{"compound": "nickel(II) metavanadate(-201) surface", "space_group": "C2/m", "method": "HSE06, as a correction to r2SCAN+U+rVV10", "HSE06-calculated ionization energy (IE) [eV]": 9.91, "HSE06 electron affinity [eV]": 6.37}